Calculated properties

compound; symmetry; system; method; remark; result
CdI4Nb; C2/m; -; r2SCAN+D3(BJ); -; cell volume per atom 33.7 A^3/atom
hexagonal Al4C4Si; -; pressurized to 4.5 GPa; hybrid DFT (HSE06); -; CBM effective mass 0.33 mₑ
NbCo2Si; Fm-3m; -; PBEsol+SOC; -; magnetization M 0.42 μ_B/atom
O4TiV; Pmc21; -; DFT (PBEsol); -; "polycrystalline longitudinal sound velocity 6.116 km s⁻¹; v_t (polycrystal) 3.589 km s⁻¹; Θ_D (elastic) 534.9 K"
CsI6MnSc; P312; -; DFT (r2SCAN); doubtful; harmonic average of the effective mass of holes over crystal directions 3.140 mₑ
Bi2O6Sr; P-31m; uniaxial strain ε = +1% along [11-20]; DFT (r2SCAN); -; "median ħω of optical transitions 7.548 eV; strain energy E_s 0.534 meV atom⁻¹; applied uniaxial stress (σ > 0 for tension) 1.165 GPa"
MnPdSb4; P2/m; ↑↑ spin arrangement; DFT (PBEsol); -; cell volume per atom 21.4 A^3/atom
ordered AlP0.75Sb0.25; P-4m2; -; DFT (r2SCAN); -; "mass per unit volume 2.977 g/cm³; mean nearest-neighbour distance 2.422 angstrom; length of lattice vector a 3.994 angstrom; cell parameter along the c axis 11.28 angstrom; ⟨d_NN⟩ (P site, 4-fold coordination) 2.397 angstrom"
AlPtTa6; Pm-3; -; r2SCAN+rVV10; doubtful: it includes the strain energy of another functional's geometry; E_form -0.32 eV/atom
VRu3; P63/mmc; +3.6% shear strain between [0001] and [11-20]; PET-OMat-S (machine-learned potential); -; "strain energy E_s 4.715 meV atom⁻¹; shear stress component 3.246 GPa"
Al2GeS; I-42d; pressurized to 6 GPa; B1WC; -; "energy at which optical absorption first reaches 10 per micrometre 2.928 eV; R(589 nm) 28.60 %; RI at 589 nm 3.299; extinction coefficient at 589 nm 0.003; RI at 193 nm 1.886; extinction coefficient at 193 nm 2.434"
GaZn3Zr2; Fmmm; -; DFT (r2SCAN); -; calculated bandgap energy 0.00 eV
Co6NiPd5; Immm; -; DFT (PBEsol); doubtful: it relaxed to a cell whose proportions differ from the given one's by over 8%; "electronic density of states near the Fermi level (within about 0.4 eV) 1.194 states/eV per atom; spin polarization near the Fermi level -73.17 %; highest spin magnetic moment among all atomic sites 1.873 μ_B"
AlIrMgRh; F-43m; +1% equibiaxial strain in (001); optB88-vdW; -; cell volume per atom 14.5 A^3/atom
Y4Au4SiGe3; Cm; -; DFT (r2SCAN); -; "shortest Si–X distance (X in the first shell) 2.518 angstrom; first-shell Si bond distance (max.) 2.524 angstrom"
CuOPTh; P4/nmm; -1% equibiaxial strain in (110); MACE-MPA-0 (machine-learned potential); -; cell volume per atom 15.6 A^3/atom
Ge3Sc5; P63/mcm; -1.5% equibiaxial strain in (0001); PET-OMAD-S (machine-learned potential); -; cell volume per atom 19.1 A^3/atom
Ge2Hf2MoTa; Pmc21; -; vdW-DF-C09; doubtful: it includes the strain energy of another functional's geometry; E_form -0.62 eV/atom
Ag5Eu4Sr; P4/mmm; constrained to the SrCa4Ag5 lattice; DFT (PBEsol); -; "elastic constant C33 65.90 GPa; elastic constant C44 27.19 GPa; highest spin magnetic moment among all atomic sites 6.848 μ_B; Poisson's ratio ν_H in the Hill approximation 0.324; polycrystalline longitudinal sound velocity 3.070 km s⁻¹; v_t (polycrystal) 1.566 km s⁻¹"
Cs2F5In; P4/mmm; +0.75% equibiaxial strain in (001); DFT (r2SCAN); -; "strain energy E_s -0.091 meV atom⁻¹; average in-plane stress (tensile positive) 0.253 GPa"
CH2N4; P1; -; rev-vdW-DF2; -; CBM effective mass 2.08 mₑ
AlCaNi2; P4/mmm; -; r2SCAN+rVV10; -; cell volume per atom 15.0 A^3/atom
GeSSr3; Pm-3m; -; DFT (PBEsol); without LO-TO splitting; maximum zone-center phonon frequency (no LO-TO splitting) 302 1/cm
Al4AsNP2; P3m1; pressurized to 7.5 GPa; DFT-LDA; doubtful: the gap is so narrow that the bands may be crossed or inverted; calculated bandgap energy 0.03 eV
CSiTi3; Cmcm; -; hybrid DFT (HSE06); -; compression modulus 183 GPa
C3S8; P-1; -; PET-OMat-S+D3(BJ) (machine-learned potential); -; E_form 0.11 eV/atom
O1-nickel(IV) oxide; P-3m1; -; r2SCAN+rVV10; -; cell volume per atom 9.6 A^3/atom
Mg2SnY3; P-3m1; -; SevenNet-l3i5 (machine-learned potential); -; E_form -0.38 eV/atom
Heusler Co2SnZr; Fm-3m; -; WC; -; E_form -0.39 eV/atom
BeGa2N4Si; I-42m; -; PET-OMat-S (machine-learned potential); -; compression modulus 189 GPa
CuHfMgO4; Imma; -; hybrid DFT (HSE06); -; magnetization M 0.14 μ_B/atom
La3Sn2Tl4; C2/m; -; PET-OMat-S (machine-learned potential); -; frequency of the lowest Γ-point optical mode (negative values denote imaginary frequencies) 25.13 1/cm